formula & symmetry & system & theory & computed energy gap [eV] & expt. \\
\hline
Al4 As3 O16 P1 & #82 & - & HSE06@PBE & 6.31 & - \\
PrVO3 & Pm-3m & - & DFT (PBEsol) & 0.00 & - \\
Ge3Si5 & R3m & - & GFN1-xTB (tight binding) & 0.39 & - \\
Al1 As3 Lu2 & #187 & - & PBE+SOC & 0.00 & - \\
Al2 Cu1 Ir1 & #99 & - & DFT-LDA & 0.00 & - \\
Ga1 In3 O6 & #6 & +2% strain applied along the [100] axis & optB88-vdW & 0.82 & - \\
Mg5S4Te & I-4m2 & - & DFT (PBE) & 1.64 & - \\
W2MoReS8 & P-6m2 & -1% biaxial strain in the (0001) plane & PBE+D3(BJ) & 0.00 & - \\
In1 Pd2 Sb1 & #4 & at a pressure of 4 GPa & DFT (PBEsol) & 0.00 & - \\
C1 N3 Zr4 & #65 & (001) plane strained biaxially by +0.75% & DFT (PBE) & 0.00 & - \\
Cd1 Cs2 O6 Se2 & #166 & - & HSE06@PBE & 5.56 & - \\
Ga3 In2 P5 & #160 & at a pressure of 4 GPa & PBEsol0 & 2.42 & Ga0.6In0.4P (alloy, F-43m): optical gap = 1.85 eV (continuous film 3-3.5 nm thick on GaP(111), ion-implanted and annealed, light absorption edge extrapolation) \\